a mean-field microkinetic model on RPBE//rev-vdW-DF2 (worse than guessing on published processes) predicts that thermal ALD of Al₃Ta on Al-terminated Al₃Ta(110) using Ta(N(CH₃)₂)5 followed by AlCl₃ and then H₂ (doses: 10 Pa for 2 s then 100 Pa for 10 s then 100 Pa for 10 s, with 5 s purges) (remark: this model missed its lab check; the model has no sink for the precursor's carbon, so any that stays limits growth; saturation is unsure, as dense layers rebuild the surface; no growth of Al3Ta; that may be false, as this functional puts deposition too far uphill) has a net per-cycle Al growth at 100 °C of 0.00 atoms/nm², a net per-cycle Ta growth at 100 °C of 0.00 atoms/nm², a net per-cycle Al growth at 400 °C of -0.33 atoms/nm² and a net per-cycle Ta growth at 400 °C of -0.11 atoms/nm².

PBEsol ΔSCF on r²SCAN+rVV10 geometries gives an I atom (no bond to the surface; accepting 3 H bonds from O) of reacted SiH2I2 (split into SiH2 (on O and Zr), I (on Zr) and I (with no bond to the surface)) on ZrO₂(1̄11) (monoclinic, hydroxylated, bridging OH at 4.5 nm⁻²) (adsorption density 0.75 nm⁻²) (remark: not checked against measurements; other products may be lower) an I 3d5/2 XPS chemical shift referenced to the I atom bonded to Si in the free SiH₂I₂ molecule of -3.74 eV.

ωB97M-V//ωB97X-D3(BJ) predicts that gaseous Rh(OAc)3⁺ (cation of: tris(acetato)rhodium) has a GS spin multiplicity of 2.

r²SCAN + Landauer transport predicts that the fcc Rh(111) / melt-quenched TaN (≈ 15 Å) / fcc Rh(111) trilayer (mean of 3 small samples, listed from the bottom up, close-packed rows parallel, the two leads aligned) (remark: this method missed its lab check on sharp joins of pure metals; a learned potential made the glass; it has moments that may be an artifact) has a resistance-area product of 8.35 fΩ m².

scalar-relativistic ωB97M-V gives an isolated pair of neutral Co and Hf atoms (lowest electronic state found, relative to the separate atoms) (remark: not checked against measurements) a potential energy of interaction with the atoms 0.7 Å apart of 679.2 eV, a potential energy of interaction with the atoms 0.8 Å apart of 373.8 eV and a potential energy of interaction with the atoms 0.9 Å apart of 212.1 eV.

transition-state theory with Eckart tunneling on ωB97M-V//ωB97X-D3(BJ) gives the gas-phase reaction MoO2Br2 + SiH3NHSiH3 → MoO2(N(SiH3)2)Br + HBr (second reactant: a molecular model of an imide bridge; surface modeled: silicon nitride) (remark: not checked against measurements) a log₁₀ reaction probability per collision (100 °C, high-pressure limit) of -15.9, a log₁₀ reaction probability per collision (200 °C, high-pressure limit) of -13.9, a log₁₀ reaction probability per collision (300 °C, high-pressure limit) of -12.5 and a log₁₀ reaction probability per collision (400 °C, high-pressure limit) of -11.5.

ωB97M-V//ωB97X-D3(BJ) predicts that gaseous GeCl(NH3) (name: amminechlorogermanium) (remark: not checked against measurements) has an AIE of 6.23 eV.

r²SCAN+rVV10 predicts that an N atom (bonded to 2 H and C, and to Ti of the surface) of intact adsorbed aniline on bare TiN(100) (coverage 0.86 per nm²) has a r(N-H) of 1.01 Å, a r(N-C) of 1.41 Å, a N–Ti bond length to the surface of 2.37 Å and a height along the surface normal, measured from the adsorbate-free slab's topmost heavy atom of 2.3 Å.

transition-state theory on rev-vdW-DF2//r²SCAN+rVV10 gives the reaction HfCp(NMe2)3 → C11H22HfN3* + H* (by C-H scission; HfCp(NMe2)3 = (cyclopentadienyl)tris(dimethylamido)hafnium) at a full inhibitor layer of ethanethiol (bound by EtSH → C2H5S* + ½ H2; 6.1 per nm²) on bare W(110) (1.48 nm² cell, gas at 10 Pa) (remark: not checked against measurements; a product has no bond to the surface, and might desorb; an unconfirmed saddle; with estimated vibrations) a log₁₀ of the net reaction rate per surface site (s⁻¹) at 150 °C, side reactions ignored of -36.2, a log₁₀ of the net reaction rate per surface site (s⁻¹) at 250 °C, side reactions ignored of -30.6 and a log₁₀ of the net reaction rate per surface site (s⁻¹) at 350 °C, side reactions ignored of -26.8.

scalar-relativistic PBE0 predicts that a single gas-phase pair of neutral Rb and Sr atoms (state: lowest found, energy reference: free atoms) (remark: not checked against measurements) has a potential energy of interaction with the atoms 2.2 Å apart of 5.097 eV, a potential energy of interaction with the atoms 2.4 Å apart of 3.236 eV, a potential energy of interaction with the atoms 2.6 Å apart of 2.183 eV, a potential energy of interaction with the atoms 2.8 Å apart of 1.533 eV, a potential energy of interaction with the atoms 3 Å apart of 1.100 eV and a potential energy of interaction with the atoms 3.25 Å apart of 0.667 eV.

r²SCAN+rVV10 predicts that a surface O atom (bonded to H and 2 Al, and to Hf of the adsorbate; donating 2 H bonds to O; 0.1 Å above the adsorbate-free surface's top heavy atom; one of 2 alike) beside the adsorbed product of the step O-H* + Hf(NEtMe)4 → O-Hf(NEtMe)3* + HNEtMe on (0001)-oriented α-Al₂O₃ with its surface hydroxylated to 15.3 bridging OH per nm² (adsorption density 0.73 nm⁻²) (remark: the product may have lower forms) has a r(O-H) of 0.98 Å, a d_min(O–Al) of 1.84 Å, a d_max(O–Al) of 2.06 Å, an O–Hf bond length to the adsorbate of 2.36 Å and a shortest donated H···O hydrogen-bond length of 2.02 Å.

rev-vdW-DF2 gives TiI adsorbed on Si/Ti-terminated C54-TiSi2(131) (axes a < b < c) (remark: this method missed its lab check) a formation energy referenced to solid Ti and gas-phase HI and H₂ of -2.49 eV.

LAK + Landauer transport gives the a fault with a vector of about [0.58 -0.66 0.5], which began as the Rh-rich antiphase boundary on (2 1 0) with displacement vector 1/2[1 -1 1] in CsCl-type RhAl (remark: the same calculation in r2SCAN missed its lab check on pure metals' clean boundaries; it slid to another displacement vector as it relaxed) a resistance-area product of 1.46 fΩ m², a mean probability of electron backscattering at the interface of 38.1 % and a Landauer conductance per unit area of 0.2612 ×10¹⁵ S/m².

rev-vdW-DF2 gives acetylacetone (Hacac) adsorbed on the Rh(211) surface (Hacac: acetylacetone (enol)) an adsorption-induced change in zero-point energy of 0 eV, an adsorbate net charge from Bader charge analysis of -0.24 e, a ΔΦ upon adsorption (1 adsorbate per 1.07 nm²) of -0.53 eV and a highest adsorbate normal-mode frequency (harmonic approximation) of 3051 cm^-1.

scalar-relativistic Hartree-Fock predicts that a single gas-phase pair of neutral P and Ti atoms (state: lowest found, energy reference: free atoms) (remark: not checked against measurements) has a potential energy of interaction with the atoms 1.6 Å apart of 6.714 eV, a potential energy of interaction with the atoms 1.8 Å apart of 3.007 eV and a potential energy of interaction with the atoms 2 Å apart of 1.085 eV.

RPBE-D3//r²SCAN+rVV10 gives hexafluorobutadiene adsorbed on Si(100)-(2×1), with one NH2 and one H on each dimer, and every NH2 on the same side of the row (coverage 0.85 per nm², reacted: C4H4N2F6 (with H4N2 from the surface, on Si)) (remark: not checked against measurements; other products may be lower) a reactive adsorption energy relative to the gas-phase molecule (negative = exothermic) of -0.65 eV.